| Formula | Space group | System | Method | Remark | Result |
|---|---|---|---|---|---|
| MnBiAsO5 | P-1 | Ni substituting for Mn, 1 in 4 | r²SCAN | - | net spin magnetisation per cell 3 μ_B; maximum atom-resolved spin moment 4.341 μ_B |
| trigonal In2Hf4BN (10-10) | P-3m1, #164 | film thickness 14.4 Å | r²SCAN | - | workfunction 3.80 eV |
| tetragonal Hf5Si4 | P4_12_12, #92 | Ti-on-Hf substitution (6-fold site), 1 out of 20 | r²SCAN | - | energy of substitution -0.13 eV |
| tetragonal RuLaBa2S2O4 | I4/mmm, #139 | - | PBEsol | not the ground state | ΔEf -1.97 eV/atom |
| fluorite-type In2Pt (311) | - | film thickness 3.8 Å | HSE12 | - | calculated electronic band gap 0.00 eV |
| tetragonal In2Ti6N | P4/mmm, #123 | - | r²SCAN | - | cell length a 4.167 Å; length of lattice vector c 8.339 Å |
| Ru2Co3Al5 | P4/mmm | (101) surface, 11.3 Å film | mTASK | - | workfunction 3.36 eV |
| trigonal Y2GeCl2 | P-3m1, #164 | free-standing 2D crystal, 1-layer-thick film | r2SCAN+rVV10 | - | ΔEf -1.94 eV/atom |
| trigonal SnSi5C2Ge4 | P3m1, #156 | neutral Ge monovacancy (site 2 of 4), 36 atoms per supercell | BLYP | - | electronic density of states near the Fermi level (within about 0.4 eV) 0.172 states/eV per atom |
| orthorhombic Rh3ScY2 | Cmmm, #65 | - | PBEsol | - | lowest zone-center optical phonon frequency (negative if imaginary) 87.78 cm⁻¹ |
| monoclinic Nb2TaSc3C6 (010) | C2/m, #12 | film thickness 4.8 Å | r²SCAN | - | electronic density of states near the Fermi level (within about 0.2 eV) 0.479 states/eV per atom |
| trigonal CuNiCo4 (11-20) | P3m1, #156 | film thickness 6.1 Å | SOGGA | - | net magnetic moment μ 1.27 μ_B/atom |
| tetragonal Ti3ZrO8 | P-4m2, #115 | neutral Ti monovacancy (site 1 of 2), supercell size: 48 atoms, reference: pure elements | HSE06 | doubtful: it includes the strain energy of another functional's geometry | formation energy 17.30 eV |
| ZrTiSi | I4/mmm | (001) surface, 14.7 Å film | r2SCAN+SOC | - | workfunction 3.24 eV |
| tetragonal Ni2Pd2PtFe5 | P4mm, #99 | Co-on-Fe substitution (next to 4 Fe, 4 Ni and 4 Pd), 20% Co-doped | r²SCAN | - | electronic density of states near the Fermi level (within about 0.4 eV) 0.702 states/eV per atom; spin polarization near the Fermi level -60.62 %; net spin magnetisation per cell 16.26 μ_B; maximum atom-resolved spin moment 3.106 μ_B |
| rhombohedral HfCuNS | R-3m, #166 | As-on-S substitution, 1 out of 8 | optPBE-vdW | - | energy of substitution 1.84 eV |